Compound; Symmetry; Case; Theory; Remark; Result; observed
Zr4C3N; R-3m; -; GGA-PBEsol; -; "volumetric mass density 6.867 g/cm³; average distance from each atom to its closest neighbor 2.301 Å; a 3.288 Å; length of lattice vector c 32.14 Å; mean Zr-site bond distance (CN = 6) 2.324 Å"; -
AgCu₃InBi; P6̄m2; -; GGA-PBEsol; doubtful: it includes the strain energy of another functional's geometry; heat of formation 0.27 eV per atom; -
WVO₄; Cmmm; -; GGA-PBE; -; mean atomic volume 10.9 Å³ per atom; -
rock salt SnTe; -; -; GGA-PBEsol; -; "isotropic aggregate V_P 3.669 km/s; transverse sound velocity v_t of the polycrystalline aggregate 2.166 km/s; θ_D^el 227.2 K"; longitudinal speed of sound 3250 m/s (ultrasonic pulse echo), transverse speed of sound 1838 m/s, Debye temperature 139 K (high-temperature constant value)
KLaHf₂O₆; Pmm2; -; GGA-PBE; -; mean atomic volume 14.3 Å³ per atom; -
KMgScN2; P-4m2; +2.4% uniaxial strain along [001]; GW (G₀W₀@PBE); -; calculated electronic band gap 2.52 eV; -
Ag₂ZnPbS₄; I4̄2m; -; SevenNet-0 (machine-learned potential); -; "C44 9.76 GPa; VRH Poisson's ratio 0.441; isotropic aggregate V_P 3.544 km/s; transverse sound velocity v_t of the polycrystalline aggregate 1.149 km/s; θ_D^el 134.4 K"; -
HfO₂; P4₂/nmc; -; GGA-PBE; -; static dielectric constant κ 136.5; HfO2 (phase not stated): static permittivity 25 (bulk value)
In₂GeSiO₇; Cm; -; r²SCAN; without LO-TO splitting; highest Γ-point phonon frequency 1095 1/cm; -
PbSiGe₂; Pmm2; -; DFT-LDA; -; density of states N(E) averaged over approximately E_F ± 0.2 eV 0.042 states/eV per atom; -
Ni₃Pd; Cmmm; under an applied pressure of 16 GPa; MEAM (force field); -; mean atomic volume 11.3 Å³ per atom; -
NbSi₇C₈; P3m1; -; GGA-PBE; -; "volumetric mass density 3.652 g/cm³; average distance from each atom to its closest neighbor 1.911 Å; a 3.119 Å; length of lattice vector c 20.81 Å; mean Nb-site bond distance (CN = 4) 2.077 Å"; -
AlGa₃P₄; P4̄3m; ε_biax = -3% in the (001) plane; GGA-PBEsol; -; lowest zone-center optical phonon frequency (negative if imaginary) 89.18 1/cm; -
SnS2; Fd-3m; -1.6% uniaxial strain along [111]; GGA-PBE; -; electron band mass 0.40 m0; -
Hg₃Zn₃S₅Te; P3m1; -; Stillinger-Weber (force field); -; lowest zone-center optical phonon frequency (negative if imaginary) 29.70 1/cm; -
Li2PbSb2O7; I4/mmm; -; GGA-PBEsol; -; hole conductivity effective mass (directional harmonic mean) 1.341 m0; -
Co₃NiSi₈; Pmmm; uniaxially strained by +3% along [001]; GFN1-xTB (tight binding); -; "energy relative to the unstrained structure 4.098 meV/atom; axial stress under uniaxial loading (tensile positive) 3.369 GPa"; -
Pb2NbZrO6; P4/mmm; +2% biaxial strain in the (001) plane; r²SCAN; -; mean atomic volume 14.3 Å³ per atom; -
InAlN₂; P3m1; uniaxially strained by +1.5% along [0001]; MACE-MPA-0 (machine-learned potential); -; mean atomic volume 13.3 Å³ per atom; -
Cu2InAlSe4; I-4; +3% uniaxial strain along [100]; GGA-PBEsol; -; "length of lattice vector c 11.19 Å; volumetric mass density 5.315 g/cm³; average distance from each atom to its closest neighbor 2.429 Å; smallest first-neighbour distance of selenium 2.396 Å; distance from Se to its farthest first-shell neighbor 2.611 Å; average Poisson strain -1.145 %"; -
NiPS₃; C2/m; uniaxially strained by -0.5% along [100]; PBE+D3(BJ); -; calculated electronic band gap 0.45 eV; unstrained NiPS3 (monoclinic, C2/m): optical gap 1.6 eV
YFe₂CoH₆; Amm2; at the lattice parameters of YV₂CoH₆; DFT-LDA; -; "average distance from each atom to its closest neighbor 1.693 Å; avg. 1NN shell distance (Fe site) 1.829 Å"; -
ZrSiO4; F-43m; at 1.5 GPa; GGA-PBEsol; -; static dielectric constant κ 4.1; ZrSiO4 (phase not stated) at ambient pressure: static permittivity 12.6
SnSi3Ge4; P-4m2; +0.8% uniaxial strain along [001]; GFN1-xTB (tight binding); -; "energy relative to the unstrained structure 0.317 meV/atom; axial stress under uniaxial loading (tensile positive) 0.521 GPa"; -